r2SCAN meta-GGA gives the recoil ejection of As from the surface of (110) face of GaAs with no adsorbed species (kick 25° from the outward normal at a random open azimuth to the As atom, which has 3 As-Ga bonds to the surface and is outermost, 1.35 nm² cell at 0 K) a mean length of its As-Ga bonds to the surface (before the kick) of 2.44 Å, a Bader charge on the kicked As atom before the kick of -0.60 e and a mean Bader charge on the bonded Ga neighbors before the kick of 0.66 e.